{"formula": "α-silicon nitride", "sg": "No. 159", "case": "Au_i center", "xc": "r²SCAN with HSE06 band edges", "remark": "a lower state may be missing; spin-orbit coupling matters here, and is left out; less sure for a partly filled d or f shell; a charge may not be stable; the carriers may be the host's own; the host's gap may be too narrow", "transition level above valence band (-1/-3) [eV]": 5.96, "transition level below conduction band (-1/-3) [eV]": 0.17}
{"formula": "zinc-blende GeSi", "sg": "F-43m", "case": "B on Ge's site", "xc": "r²SCAN with HSE06 band edges + a hydrogenic model with r²SCAN's band mass", "remark": "this method missed its lab check", "transition level above valence band (0/-1) [eV]": 0.03, "transition level below conduction band (0/-1) [eV]": 1.06}